AlNO2Zn2 (space group Cc) by r²SCAN, harmonic -> r2SCAN wavenumber of the lowest Γ-point optical phonon (negative when imaginary) 114 cm^-1, largest vibrational wavenumber at the Brillouin-zone centre (r2SCAN, LO shift omitted) 776 cm^-1, lowest cell-doubling phonon frequency (r2SCAN, negative if imaginary) 86 cm^-1, frequency of the leading phonon instability in r²SCAN (negative, 0 if no mode is unstable) 0 cm^-1, maximum phonon wavenumber at the r2SCAN level 850 cm^-1, average phonon frequency ⟨ω⟩ calculated with r2SCAN 393 cm^-1
RhSbTe (space group P213) by hybrid DFT (HSE06) -> computed VBM–CBM gap 0.76 eV
As2Se5 (space group Fdd2), (111) surface by DFT (r2SCAN) (remark: perhaps lowered by a distortion) -> surface energy per unit area 0.22 J/m²
CuMn4Ti5 (space group P4/mmm) by DFT (r2SCAN) (remark: the magnetic order is undecided) -> magnetic moment 0.00 μB/atom
K2ZnF4 (space group I4/mmm), (001) surface by r²SCAN+rVV10 -> χ (semilocal DFT) 0.55 eV, VBM depth below vacuum (semi-local functional) 5.60 eV
Ni3PdSi4 (space group P21/m) by DFT (r2SCAN) -> degree of elongation of the equilibrium particle shape 1.11, Wulff shape flatness 1.08, fraction of the Wulff shape covered by the predominant {hkl} family 13.8 %, weighted surface energy γ̄ (Wulff shape) 1.63 J/m², E_form (5 nm NP) -0.299 eV per atom, Wulff crystal sphericity 0.94
Zr5Sn3 (space group P63/mcm) by RPBE -> E_ads(H) from RPBE -1.356 eV
AlGe2Na4O12PTi (space group Cc) by DFT (r2SCAN) -> enthalpy of formation -2.41 eV per atom
AsCuIn2Se2 (space group I-4m2) by r²SCAN+rVV10 -> shear modulus G 24 GPa, Young's modulus E 65 GPa
NdRh2Sn4 (space group Pnma) by DFT (r2SCAN) -> enthalpy of formation -0.66 eV per atom
SrMo6Te6 (space group P-6) by r²SCAN+rVV10 -> density 6.96 g/cm³, energy relative to the most stable decomposition products -20 meV atom⁻¹, cohesive energy per atom 4.61 eV per atom
Ge5Se4Te (10-17) surface (space group R3m) by r²SCAN+rVV10 -> surface energy per unit area 0.42 J/m²
As2Ca2Sr (space group P-3m1) by DFT (r2SCAN) -> density 3.45 g/cm³, energy relative to the most stable decomposition products -34 meV atom⁻¹, cohesive energy per atom 3.74 eV per atom
N2NaTa (space group R-3m), neutral Va_Ta defect, in the tantalum-rich limit by DFT (r2SCAN) -> energy of formation 8.45 eV
BaCaCu (space group Cmcm) by r²SCAN+rVV10 -> density 3.72 g/cm³, energy relative to the most stable decomposition products 36 meV atom⁻¹, cohesive energy per atom 2.88 eV per atom, DOS at the Fermi level 0.65 per eV per atom
MnCo3Si4 (space group R3), (10-11) surface by DFT (r2SCAN) -> surface energy per unit area 1.94 J/m²